Computed values

Formula  Symmetry  System  Method  Result
Al4B6O15  No. 146  temperature: 300  DFT-r2SCAN  maximum directional lattice thermal conductivity at room temperature from the Boltzmann transport equation with r2SCAN 23.15 W/m-K; lattice contribution to the thermal conductivity at room temperature (directional average, single isotope per element, r2SCAN + BTE) 15.02 W/m-K; four-phonon scattering fraction for heat-carrying modes at room temperature from the Boltzmann transport equation with r2SCAN 4.5 %; phonon mean-free-path at a normalised accumulated thermal conductivity of 0.5 at room temperature (Peierls–Boltzmann equation, r²SCAN) 78.6 nm; κ_L along a at room temperature (BTE, r2SCAN) 10.85 W/m-K; BTE-calculated b-direction phonon thermal conductivity κ_ph at room temperature in r2SCAN 10.85 W/m-K
AlSb  No. 205  (111) surface  r2SCAN+rVV10  surface formation energy 0.7 J m⁻²
CsCdGaF6  Pnma  temperature: 300  Boltzmann equation in r2SCAN  mean relative phonon linewidth at room temperature (r2SCAN) 8.7 %
TiMnGeO5  No. 58  -  r2SCAN+U  net magnetic moment μ 0.0 μB per atom